Within HSE06, a missing oxygen atom with 2 added hydrogen atoms near the interface of o-Hf₀.₅Zr₀.₅O₂(100) on a-SiO₂ (at a depth of 5.9 Å in orthorhombic Hf₀.₅Zr₀.₅O₂, measured from interface 1) (remark: one site in one model; a metastable level; this method missed its lab check) is found to have a CTL (+2/+1) relative to the o-Hf₀.₅Zr₀.₅O₂ VBM of 4.73 eV and a CTL (+1/0) relative to the o-Hf₀.₅Zr₀.₅O₂ VBM of 2.11 eV. Within HISS, an O vacancy with added NH near the interface of orthorhombic Hf0.5Zr0.5O2(100) on amorphous Al2O3 (0.0 Å into the amorphous Al2O3 from interface 1) (remark: one site in one model; the passivant doesn't stay bonded at the defect; the same calculation in HSE06 missed its lab check) is found to have a CTL (+4/+3) relative to the o-Hf₀.₅Zr₀.₅O₂ VBM of 2.00 eV, a CTL (+3/+2) relative to the o-Hf₀.₅Zr₀.₅O₂ VBM of 2.39 eV and a CTL (+2/0) relative to the o-Hf₀.₅Zr₀.₅O₂ VBM of 2.53 eV.